First-principles data

* fluorine-terminated TiN(111) with fluorine on every site that the next nitrogen layer would occupy, reaction MoOCl4 → MoCl4* + O* (in which further bonds part too), 0.93 nm² periodic slab model: rev-vdW-DF2//r2SCAN+rVV10 (remark: not checked against measurements; other bonds change too; the path was followed in a higher electronic state) reaction energy to the adsorbed products relative to the separated reactants (annealed surface) -1.72 eV